First-principles data

| Crystal | Space group | Method | Permittivity at 633 nm (ε1) | Permittivity at 633 nm (ε2) |
|---|---|---|---|---|
| Y₆InGa₂ | Immm, no. 71 | r2SCAN meta-GGA | -2.6 | 16 |
| CaAsO3 | Cmcm | r2SCAN meta-GGA | -0.37 | 0.20 |
| Hf₂Rh₂In | P4/mbm, no. 127 | r2SCAN meta-GGA | 2.4 | 14 |
| YPd₄ZnAl₂ | R3̄m, no. 166 | r2SCAN meta-GGA | -11 | 9.0 |